First-principles data

Q: What does PBEsol give for Li6CoMnN4 (I222) (-1.5% biaxial strain in the (001) plane) (remark: doubtful)?
A: The maximum distance from Li to its first-shell neighbors is 2.456 Å and the perpendicular strain ε⊥ along the (001) normal is 0.280 %.

Q: What does PBE give for AgMnO2 (P6_3/mmc)?
A: The density ρ is 6.363 g/cm3, the nearest-neighbor distance averaged over all atoms is 2.054 Å, the cell parameter a is 3.068 Å, the c-axis lattice parameter is 12.47 Å and the average of the 6 shortest interatomic distances from the Mn site is 2.028 Å.

Q: What does PBEsol give for Co2Ni2As3P (Pmm2) (at p = 15 GPa)?
A: The maximum distance from Ni to its first-shell neighbors is 2.461 Å and the relative volume variation is -6.937 %.

Task: estimate the SevenNet-0 (machine-learned potential) result for RuFe2Co (P4/mmm) (remark: doubtful: it relaxed to a cell whose proportions differ from the given one's by over 8%).
Answer: Hill-averaged shear modulus GH 41.85 GPa, E_VRH 116.7 GPa, single-crystal elastic constant C11 238.8 GPa, single-crystal elastic constant C12 207.1 GPa, single-crystal elastic constant C13 167.3 GPa and single-crystal elastic constant C33 176.8 GPa